Calculated properties

formula	symmetry	case	functional	result
NaSbTeO<sub>6</sub>	Pnn2	-	r²SCAN+rVV10	total magnetic moment per atom 0.00 μB/atom
TiIn<sub>2</sub>CdO<sub>6</sub>	R3	-	DFT-r2SCAN	calculated density 6.64 g/cm³; energy above the lowest-energy combination of other phases 46 meV per atom; cohesive energy 4.91 eV per atom
rutile tin dioxide	P4<sub>2</sub>/mnm	-	DFT-r2SCAN	mean longitudinal optical phonon energy ħω_LO 72 meV; electronic dielectric constant used for the polaron calculation 4.12; total (electronic + ionic) dielectric constant used for polaron modeling 11.1
Sc2TiPt6Al3	I4/mmm	(100) surface	DFT-r2SCAN	specific surface energy 1.32 J m-2
MnGa2O4	Fd-3m	-	r²SCAN+U	total magnetic moment per atom 0.00 μB/atom
V<sub>4</sub>Hf<sub>3</sub>O<sub>16</sub>	P-1	-	r²SCAN+U	volume per atom 11.1 A^3/atom
Cu<sub>3</sub>TlO<sub>2</sub>	I4/mmm	-	r²SCAN+U	B<sub>0</sub> 40 GPa
SrLiSb	Pnma	carriers: electrons	DFT-HSE06	smallest HSE06-calculated vertical energy difference between the electron band and the next band near the CB edge 0.00 eV; min[E<sub>CB2</sub>(k) − E<sub>CB1</sub>(k)] for k near the CBM (HSE06, up to 5 eV) 0.00 eV; HSE06 limited electron DOS mass 0.58 m0
CuNa<sub>5</sub>Sb<sub>2</sub>	R-3m	-	DFT-HSE06	computed band-gap energy 0.95 eV
Sn<sub>2</sub>GeTe<sub>3</sub>	Cmc2<sub>1</sub>	temperature: 600, bands: hse06, carriers: holes, doping: 19	perturbation theory (r²SCAN)	electronic dielectric constant supplied to AMSET 20.2
FeMn<sub>3</sub>Y<sub>2</sub>(01-12)	R-3m	-	DFT-r2SCAN	specific surface energy 1.40 J m-2
CrAl<sub>2</sub>N<sub>3</sub>	Cmc2<sub>1</sub>	-	DFT-PBEsol	volume per atom 10.7 A^3/atom
zinc blende magnesium selenide	F-43m	temperature: 300, grain: 20	Boltzmann equation in PET-MAD, on a structure that the potential relaxed and DFT didn't	mean LTC at 300 K (phonon Boltzmann equation, machine-learned force field) 24.75 W/mK; maximum directional lattice thermal conductivity κ<sub>lat</sub> at T = 300 K (BTE with MLIP force constants) 24.75 W/mK; lowest directional lattice thermal conductivity at 300 K from the Boltzmann transport equation with a machine-learning interatomic potential 24.75 W/mK; max-to-min anisotropy ratio of the phonon thermal conductivity at 300 K from BTE calculations with a machine-learned force field 1.00; MLIP-BTE average κ<sub>lat</sub> at 300 K with no isotope scattering 27.62 W/mK; phonon ⟨Γ/ω⟩ at 300 K (MLIP, BTE) 0.67 %
DyTa7O19	P-6c2	-	Boltzmann equation in r²SCAN	proportion of κ<sub>L</sub> due to wave-like phonon tunnelling at 300 K (Boltzmann equation, r2SCAN) 31.97 %; r2SCAN Boltzmann-equation mean phonon linewidth relative to frequency at 300 K 4.43 %; isotropic average of the lattice thermal conductivity at 300 K at the r2SCAN level 2.3 W/mK
Ta<sub>3</sub>Sc<sub>2</sub>CoO<sub>6</sub>F<sub>12</sub>	P-3	-	DFT-HSE06	computed direct band gap 2.29 eV
GeSbTe3	R-3	temperature: 300	derived from AMSET without the carriers' screening of phonons (r²SCAN's bands fitted to HSE06's, with spin-orbit coupling), and from the phonons' Boltzmann equation (r²SCAN+rVV10)	p-type zT_max at 600 K with κ<sub>lat</sub> extrapolated from 300 K 0.99